Li1 O6 Pa1 U1 (C2/m) | DFT (r2SCAN) | cell volume per atom: 12.1 Å^3/atom
Ag2 Cd1 Ge1 Se2 Te2 (C2) | r2SCAN+rVV10 | cell volume per atom: 28.6 Å^3/atom
Bi4 Hf3 Ni4 (I-42m) | DFT (r2SCAN) | cell volume per atom: 21.0 Å^3/atom
Mn2AlGe2 (P4/nmm) | DFT (r2SCAN) | cell volume per atom: 15.3 Å^3/atom